Ba4 Br1 F1 N2 [#166] was studied in r2SCAN, where its electron effective mass equals 0.62 m_0.
Lu5 O9 Y1 [#156] was studied in r2SCAN+rVV10, where its electron effective mass equals 0.45 m_0.
Within r2SCAN, BaSrZr2O6 [P-6m2] is found to have an electron effective mass of 0.63 m_0.
MgCdHgSe3 [Cm] was studied in LDA, where its electron effective mass equals 0.06 m_0.
Within LAK, Ga1 La1 Se2 [#31] (remark: doubtful) is found to have an electron effective mass of 0.69 m_0.
Ba1 S1 Se3 Sr5 Te2 [#8] was studied in PBEsol (remark: doubtful), where its electron effective mass equals 0.38 m_0.
Within HSE06, F6 Ga1 Sc1 [#225] is found to have an electron effective mass of 0.62 m_0.
Within r2SCAN, Be2 Li3 Na1 S3 Te1 [#8] (remark: doubtful) is found to have an electron effective mass of 0.79 m_0.
Within r2SCAN+rVV10, Ag6 N2 O6 S1 Se1 [#146] is found to have an electron effective mass of 0.56 m_0.
Within r2SCAN, TlGaSSe [C2/m] is found to have an electron effective mass of 0.24 m_0.
Within r2SCAN+D3(BJ), TlIn3H4S4 [P1] is found to have an electron effective mass of 0.33 m_0.
Within PBEsol, Br1 F3 Pd1 Rb2 [#38] (remark: doubtful) is found to have an electron effective mass of 1.51 m_0.